First-principles data

[hybrid DFT (HSE06)] Ir_Mo defect in a free-standing 2H-MoS2 monolayer (remark: such values missed their lab check): (2+/+) double donor level above the valence band = -0.15 eV, (2+/+) double donor level below the conduction band = 2.37 eV, (+2/+1) transition level referenced to vacuum = -6.52 eV, (+/0) donor level above the valence band = 1.02 eV, (+/0) donor level below the conduction band = 1.20 eV, (+1/0) transition level referenced to vacuum = -5.35 eV
[DD-r2SCAN] m-HfO2, P_{O}, on the O site with 4 Hf neighbours at a mean 2.20 Å, net spin 0 μB at charge +5 and 1 μB at charge +4, in a metastable form at charge +5 (remark: it has rearranged away from the named sites; one charge is never the lowest (negative U); an unsure charge correction): (5+/4+) transition level above the valence band = 2.57 eV, (5+/4+) transition level below the conduction band = 4.01 eV